r2SCAN-L run on monoclinic wolframite scandium orthoniobate, +3% equibiaxial strain in (001) finished: energy relative to the unstrained structure = 17.11 meV atom⁻¹, average in-plane normal stress (+ tensile, − compressive) = 7.916 GPa
CHGNet 0.3.0 (machine-learned potential) run on Ti6SeO5 (P-62m, no. 189), +1% equibiaxial strain in (10-10) finished: energy relative to the unstrained structure = 1.100 meV atom⁻¹, average in-plane normal stress (+ tensile, − compressive) = 1.852 GPa
rVV10 run on stannous iodide (P3m1, no. 156), applied [0001]–[1-100] shear of +3.38% finished: energy relative to the unstrained structure = 1.200 meV atom⁻¹, shear stress component = 0.274 GPa
r2SCAN run on ordered Ga0.75Al0.25P (P-4m2, no. 115), (001) biaxial strain, ε∥ = +1.5%, ε⊥ = 0 finished: energy relative to the unstrained structure = 5.408 meV atom⁻¹, average in-plane normal stress (+ tensile, − compressive) = 2.902 GPa
PET-OMat-S (machine-learned potential) run on Fe5Ga (C2/m), +2.4% uniaxial strain along [010], other dimensions held finished: energy relative to the unstrained structure = 5.489 meV atom⁻¹, longitudinal stress in uniaxial tension (+) or compression (−) = 5.996 GPa
PET-OMAD-S (machine-learned potential) run on HfSnO4 (Cmmm, no. 65), (001) biaxial strain, ε∥ = -4.5%, ε⊥ = 0 finished: energy relative to the unstrained structure = 75.40 meV atom⁻¹, average in-plane normal stress (+ tensile, − compressive) = -24.36 GPa
r2SCAN run on chalcopyrite AgInSe2 (I-42d), +1.5% biaxial strain in the (110) plane, other dimensions held finished: energy relative to the unstrained structure = 4.310 meV atom⁻¹, average in-plane normal stress (+ tensile, − compressive) = 1.588 GPa
PBEsol run on ordered Ga0.5Al0.5N (Pmmn, no. 59), -3% equibiaxial strain in (100) finished: energy relative to the unstrained structure = 32.56 meV atom⁻¹, average in-plane normal stress (+ tensile, − compressive) = -20.46 GPa
PBEsol run on LaAuO2 (R-3m, no. 166), +1% equibiaxial strain in (0001) finished: energy relative to the unstrained structure = 1.671 meV atom⁻¹, average in-plane normal stress (+ tensile, − compressive) = 1.571 GPa
PBEsol run on gallium sesquiselenide (I41md, no. 109), +1.2% equibiaxial strain in (001) finished: energy relative to the unstrained structure = 1.743 meV atom⁻¹, average in-plane normal stress (+ tensile, − compressive) = 0.825 GPa
PBEsol run on ordered In0.5Al0.5P (I-42d, no. 122), +3% equibiaxial strain in (001) finished: energy relative to the unstrained structure = 12.41 meV atom⁻¹, average in-plane normal stress (+ tensile, − compressive) = 2.911 GPa
EAM (force field) run on Ta4AlW5 (P4/mmm), +1% biaxial strain in the (001) plane, other dimensions held finished: energy relative to the unstrained structure = 5.346 meV atom⁻¹, average in-plane normal stress (+ tensile, − compressive) = 4.994 GPa
PBEsol run on In4N2PSb (P3m1, no. 156), -1% equibiaxial strain in (0001) (remark: doubtful) finished: energy relative to the unstrained structure = 1.521 meV atom⁻¹
optB88-vdW run on hexagonal gallium monophosphide, -1.5% equibiaxial strain in (10-10) finished: energy relative to the unstrained structure = 5.413 meV atom⁻¹, average in-plane normal stress (+ tensile, − compressive) = -2.729 GPa
PET-MAD-S 1.6 (machine-learned potential) run on cubic zinc monosulfide, -2% equibiaxial strain in (110) finished: energy relative to the unstrained structure = 7.120 meV atom⁻¹, average in-plane normal stress (+ tensile, − compressive) = -2.947 GPa
r2SCAN run on YSc2InN4 (I-4m2, no. 119), (001) biaxial strain, ε∥ = -2.4%, ε⊥ = 0 finished: energy relative to the unstrained structure = 22.93 meV atom⁻¹, average in-plane normal stress (+ tensile, − compressive) = -12.53 GPa